| formula | case | method | remark | reaction energy of the ligand's uptake [eV] |
|---|---|---|---|---|
| fluorinated β-Ga2O3(010), θ(F) = 11.6 nm⁻² | reaction Ga* + F* + Hacnac(g) → Ga(acnac)* + HF(g) (acnac = 4-iminopent-2-en-2-olate) at a top Ga atom (originally bonded to 3 F and 2 O), lateral cell area of 1.37 nm² | RPBE//r²SCAN+rVV10 | not checked against measurements; the surface is metastable, as it has a lower form | -0.30 |
| β-ZrF4(100) | reaction Zr* + F* + Hhfac(g) → Zr(hfac)* + HF(g) at a top Zr atom (originally bonded to 6 F), 1.54 nm² cell | r²SCAN+rVV10 | not checked against measurements | -0.70 |
| five-coordinate site of α-AlF3(01-12) | reaction Al* + F* + Al(CH3)3(g) → Al(CH3)* + AlF(CH3)2(g) at a top Al atom (originally bonded to 5 F), lateral cell area of 1.92 nm² | r²SCAN+rVV10 | not checked against measurements; a state may be metastable | 0.73 |
| β-phase ZrF4(100) | reaction ZrI2* + F* + SiI4(g) → ZrI3* + SiFI3(g) at a top Zr atom (originally bonded to 6 F), lateral cell area of 1.54 nm² | HSE06-D3(BJ)//r²SCAN+rVV10 | not checked against measurements | 0.71 |
| adatom-bearing Cu(111) | reaction Cu* + H(Me2amd)(g) → Cu(Me2amd)* + 0.5 H2(g) (Me2amd = N,N'-dimethylacetamidinate) at the added Cu atom (originally bonded to 3 Cu), lateral cell area of 1.37 nm² | r²SCAN+rVV10 | not checked against measurements | -1.20 |
| bare (-111) surface of monoclinic ZrO2 | reaction Zr* + Hacnac(g) → Zr(acnac)* + H* (on O) (acnac = 4-iminopent-2-en-2-olate) at a top Zr atom (originally bonded to 6 O), lateral cell area of 1.33 nm² | HSE06-D3(BJ)//r²SCAN+rVV10 | not checked against measurements | -2.46 |
| (01-12) GaF3 at the fivefold site | reaction Ga(CH3)2* + F* + CH4(g) → Ga(CH3)3* + HF(g) at a top Ga atom (originally bonded to 5 F), lateral cell area of 2.01 nm² | RPBE//r²SCAN+rVV10 | not checked against measurements; a state may be metastable | 1.69 |
| amorphous HfO2 with 6.7 F/nm² | reaction Hf* + F* + Hhfac(g) → Hf(hfac)* + HF(g) at a top Hf atom (originally bonded to 5 F and 1 O), lateral cell area of 1.19 nm² | RPBE//r²SCAN+rVV10 | not checked against measurements; a state may be metastable; one patch of a glass that a learned potential made; the surface is metastable, as it has a lower form | 0.89 |